a single Nb adatom on Ag(111) | r2SCAN+rVV10 | shortest adatom–Ag bond length at the global-minimum site: 2.78 Å | height above the topmost atom of the clean surface at the most stable adsorption site: 2.13 Å | Bader charge at the preferred adsorption site: 0.55 e | size of the adatom's Hirshfeld spin moment at its lowest-energy binding site: 3.51 Bohr magnetons